Tl₄MnI₇ (No. 11); r2SCAN+U+rVV10; mean Bader charge on thallium atoms: 0.61 e; mean Bader charge on manganese atoms: 1.17 e; mean Bader charge on iodine atoms: -0.52 e
Y₁₁Ir₄Zn₉ (No. 65); DFT (r2SCAN); mean Bader charge on yttrium atoms: 1.54 e; mean Bader charge on iridium atoms: -1.95 e; mean Bader charge on zinc atoms: -1.02 e